Boltzmann equation in the hybrid HSE06, with As's mass set to 31 run on Cd2Sn2AsP3 (space group C2, #5), temperature: 300, mass of: As, mass: 31.0 finished: average κL at room temperature (HSE06 BTE, one element's mass modified) = 16.93 W m-1 K-1, maximum directional κ_lat at room temperature from the phonon BTE with HSE06 force constants and an artificial mass for one element = 18.08 W m-1 K-1, HSE06 Boltzmann-transport lattice thermal conductivity κl along the poorest-conducting direction at room temperature after mass substitution on one element = 15.65 W m-1 K-1, κL,max/κL,min at room temperature (HSE06 phonon BTE, mass of one element altered) = 1.16, directionally averaged lattice thermal conductivity of the isotopically pure crystal at room temperature from the Boltzmann transport equation using HSE06, with an altered atomic mass for one element = 17.67 W m-1 K-1, HSE06-BTE average phonon linewidth normalized by frequency at room temperature with mass substitution on one element = 0.49 %
Boltzmann equation in the hybrid HSE06, with Si's mass set to 72.6 run on α-Ca2SiO4 (space group P-3m1, #164), temperature: 300, mass of: Si, mass: 72.6 finished: average κL at room temperature (HSE06 BTE, one element's mass modified) = 3.86 W m-1 K-1, maximum directional κ_lat at room temperature from the phonon BTE with HSE06 force constants and an artificial mass for one element = 6.46 W m-1 K-1, HSE06 Boltzmann-transport lattice thermal conductivity κl along the poorest-conducting direction at room temperature after mass substitution on one element = 2.56 W m-1 K-1, κL,max/κL,min at room temperature (HSE06 phonon BTE, mass of one element altered) = 2.52, directionally averaged lattice thermal conductivity of the isotopically pure crystal at room temperature from the Boltzmann transport equation using HSE06, with an altered atomic mass for one element = 3.91 W m-1 K-1, HSE06-BTE average phonon linewidth normalized by frequency at room temperature with mass substitution on one element = 2.15 %
Boltzmann equation in the hybrid HSE06, with Sc's mass set to 175 run on Sc2O2S (space group P-3m1), temperature: 300, mass of: Sc, mass: 175.0 finished: average κL at room temperature (HSE06 BTE, one element's mass modified) = 10.40 W m-1 K-1, maximum directional κ_lat at room temperature from the phonon BTE with HSE06 force constants and an artificial mass for one element = 11.85 W m-1 K-1, HSE06 Boltzmann-transport lattice thermal conductivity κl along the poorest-conducting direction at room temperature after mass substitution on one element = 7.48 W m-1 K-1, κL,max/κL,min at room temperature (HSE06 phonon BTE, mass of one element altered) = 1.58, directionally averaged lattice thermal conductivity of the isotopically pure crystal at room temperature from the Boltzmann transport equation using HSE06, with an altered atomic mass for one element = 10.42 W m-1 K-1, HSE06-BTE average phonon linewidth normalized by frequency at room temperature with mass substitution on one element = 1.30 %
Boltzmann equation in the hybrid HSE06, with Na's mass set to 6.9 run on NaGe2N3 (space group Cmc21, #36), temperature: 300, mass of: Na, mass: 6.9 finished: average κL at room temperature (HSE06 BTE, one element's mass modified) = 41.21 W m-1 K-1, maximum directional κ_lat at room temperature from the phonon BTE with HSE06 force constants and an artificial mass for one element = 44.41 W m-1 K-1, HSE06 Boltzmann-transport lattice thermal conductivity κl along the poorest-conducting direction at room temperature after mass substitution on one element = 35.40 W m-1 K-1, κL,max/κL,min at room temperature (HSE06 phonon BTE, mass of one element altered) = 1.25, directionally averaged lattice thermal conductivity of the isotopically pure crystal at room temperature from the Boltzmann transport equation using HSE06, with an altered atomic mass for one element = 43.95 W m-1 K-1, HSE06-BTE average phonon linewidth normalized by frequency at room temperature with mass substitution on one element = 0.57 %
Boltzmann equation in the hybrid HSE06, with Sb's mass set to 24.3 run on wurtzite-derived Mg2SbN3, temperature: 300, grain: 50, mass of: Sb, mass: 24.3 finished: average κL at room temperature (HSE06 BTE, one element's mass modified) = 61.78 W m-1 K-1, maximum directional κ_lat at room temperature from the phonon BTE with HSE06 force constants and an artificial mass for one element = 69.61 W m-1 K-1, HSE06 Boltzmann-transport lattice thermal conductivity κl along the poorest-conducting direction at room temperature after mass substitution on one element = 54.51 W m-1 K-1, κL,max/κL,min at room temperature (HSE06 phonon BTE, mass of one element altered) = 1.28, directionally averaged lattice thermal conductivity of the isotopically pure crystal at room temperature from the Boltzmann transport equation using HSE06, with an altered atomic mass for one element = 65.78 W m-1 K-1, HSE06-BTE average phonon linewidth normalized by frequency at room temperature with mass substitution on one element = 0.44 %
Boltzmann equation in the hybrid HSE06, with Sn's mass set to 47.9 run on ZnSnNb2O8 (space group C2/c), temperature: 300, grain: 20, mass of: Sn, mass: 47.9 finished: average κL at room temperature (HSE06 BTE, one element's mass modified) = 4.41 W m-1 K-1, maximum directional κ_lat at room temperature from the phonon BTE with HSE06 force constants and an artificial mass for one element = 5.76 W m-1 K-1, HSE06 Boltzmann-transport lattice thermal conductivity κl along the poorest-conducting direction at room temperature after mass substitution on one element = 3.22 W m-1 K-1, κL,max/κL,min at room temperature (HSE06 phonon BTE, mass of one element altered) = 1.79, directionally averaged lattice thermal conductivity of the isotopically pure crystal at room temperature from the Boltzmann transport equation using HSE06, with an altered atomic mass for one element = 4.43 W m-1 K-1, HSE06-BTE average phonon linewidth normalized by frequency at room temperature with mass substitution on one element = 2.27 %
Boltzmann equation in the hybrid HSE06, with Fe's mass set to 101.1 run on FeAsTe (space group P21/c, #14), temperature: 300, mass of: Fe, mass: 101.1 finished: average κL at room temperature (HSE06 BTE, one element's mass modified) = 23.47 W m-1 K-1, maximum directional κ_lat at room temperature from the phonon BTE with HSE06 force constants and an artificial mass for one element = 25.29 W m-1 K-1, HSE06 Boltzmann-transport lattice thermal conductivity κl along the poorest-conducting direction at room temperature after mass substitution on one element = 20.92 W m-1 K-1, κL,max/κL,min at room temperature (HSE06 phonon BTE, mass of one element altered) = 1.21, directionally averaged lattice thermal conductivity of the isotopically pure crystal at room temperature from the Boltzmann transport equation using HSE06, with an altered atomic mass for one element = 25.32 W m-1 K-1, HSE06-BTE average phonon linewidth normalized by frequency at room temperature with mass substitution on one element = 0.19 %
Boltzmann equation in the hybrid HSE06, with Li's mass set to 107.9 run on Li2MgGeS4 (space group I-4, #82), temperature: 300, mass of: Li, mass: 107.9 finished: average κL at room temperature (HSE06 BTE, one element's mass modified) = 3.37 W m-1 K-1, maximum directional κ_lat at room temperature from the phonon BTE with HSE06 force constants and an artificial mass for one element = 3.61 W m-1 K-1, HSE06 Boltzmann-transport lattice thermal conductivity κl along the poorest-conducting direction at room temperature after mass substitution on one element = 3.26 W m-1 K-1, κL,max/κL,min at room temperature (HSE06 phonon BTE, mass of one element altered) = 1.11, directionally averaged lattice thermal conductivity of the isotopically pure crystal at room temperature from the Boltzmann transport equation using HSE06, with an altered atomic mass for one element = 3.48 W m-1 K-1, HSE06-BTE average phonon linewidth normalized by frequency at room temperature with mass substitution on one element = 2.20 %
Boltzmann equation in the hybrid HSE06, with Ge's mass set to 28.1 run on orthorhombic ZnGeN2 (space group Pna21, #33), temperature: 300, mass of: Ge, mass: 28.1 finished: average κL at room temperature (HSE06 BTE, one element's mass modified) = 52.19 W m-1 K-1, maximum directional κ_lat at room temperature from the phonon BTE with HSE06 force constants and an artificial mass for one element = 56.14 W m-1 K-1, HSE06 Boltzmann-transport lattice thermal conductivity κl along the poorest-conducting direction at room temperature after mass substitution on one element = 50.00 W m-1 K-1, κL,max/κL,min at room temperature (HSE06 phonon BTE, mass of one element altered) = 1.12, directionally averaged lattice thermal conductivity of the isotopically pure crystal at room temperature from the Boltzmann transport equation using HSE06, with an altered atomic mass for one element = 54.38 W m-1 K-1, HSE06-BTE average phonon linewidth normalized by frequency at room temperature with mass substitution on one element = 0.63 %
Boltzmann equation in the hybrid HSE06, with Cd's mass set to 24.3 run on CdCN2 (space group R-3m, #166), temperature: 300, grain: 20, mass of: Cd, mass: 24.3 finished: average κL at room temperature (HSE06 BTE, one element's mass modified) = 7.56 W m-1 K-1, maximum directional κ_lat at room temperature from the phonon BTE with HSE06 force constants and an artificial mass for one element = 10.23 W m-1 K-1, HSE06 Boltzmann-transport lattice thermal conductivity κl along the poorest-conducting direction at room temperature after mass substitution on one element = 6.22 W m-1 K-1, κL,max/κL,min at room temperature (HSE06 phonon BTE, mass of one element altered) = 1.64, directionally averaged lattice thermal conductivity of the isotopically pure crystal at room temperature from the Boltzmann transport equation using HSE06, with an altered atomic mass for one element = 7.58 W m-1 K-1, HSE06-BTE average phonon linewidth normalized by frequency at room temperature with mass substitution on one element = 3.69 %
Boltzmann equation in the hybrid HSE06, with Ge's mass set to 118.7 run on GePN3 (space group P21, #4), temperature: 300, mass of: Ge, mass: 118.7 finished: average κL at room temperature (HSE06 BTE, one element's mass modified) = 51.41 W m-1 K-1, maximum directional κ_lat at room temperature from the phonon BTE with HSE06 force constants and an artificial mass for one element = 59.15 W m-1 K-1, HSE06 Boltzmann-transport lattice thermal conductivity κl along the poorest-conducting direction at room temperature after mass substitution on one element = 43.90 W m-1 K-1, κL,max/κL,min at room temperature (HSE06 phonon BTE, mass of one element altered) = 1.35, directionally averaged lattice thermal conductivity of the isotopically pure crystal at room temperature from the Boltzmann transport equation using HSE06, with an altered atomic mass for one element = 56.37 W m-1 K-1, HSE06-BTE average phonon linewidth normalized by frequency at room temperature with mass substitution on one element = 0.49 %
Boltzmann equation in the hybrid HSE06, with Be's mass set to 200 run on chalcopyrite BeGeAs2, temperature: 300, grain: 20, mass of: Be, mass: 200.0 finished: average κL at room temperature (HSE06 BTE, one element's mass modified) = 25.09 W m-1 K-1, maximum directional κ_lat at room temperature from the phonon BTE with HSE06 force constants and an artificial mass for one element = 25.53 W m-1 K-1, HSE06 Boltzmann-transport lattice thermal conductivity κl along the poorest-conducting direction at room temperature after mass substitution on one element = 24.87 W m-1 K-1, κL,max/κL,min at room temperature (HSE06 phonon BTE, mass of one element altered) = 1.03, directionally averaged lattice thermal conductivity of the isotopically pure crystal at room temperature from the Boltzmann transport equation using HSE06, with an altered atomic mass for one element = 25.33 W m-1 K-1, HSE06-BTE average phonon linewidth normalized by frequency at room temperature with mass substitution on one element = 0.62 %